First-principles data

Crystal  Space group  Functional  Energy of formation [eV/atom]
orthorhombic BiKO6Ru2  #44  SevenNet-l3i5 (machine-learned potential)  -1.1